Computed values

According to DFT-r2SCAN, tetragonal Pb3HfTi2O9 (P4/mmm, #123) has a computed E_g^dir of 1.992 eV.
According to MACE-MPA-0 (machine-learned potential), NiAs-type TiAs (P63/mmc) has a heat of formation of -0.93 eV/atom.
According to DFT-PBEsol, hexagonal HfSiC2 (P63mc, #186) (pressurized to 2.5 GPa) has a lowest optical phonon frequency at Γ (imaginary shown as negative) of 43.39 cm⁻¹.
According to PBE0, monoclinic Ga2TiO5 (C2/c, #15) (uniaxial strain ∥ [010]: +0.8%) has a computed E_g^dir of 4.885 eV.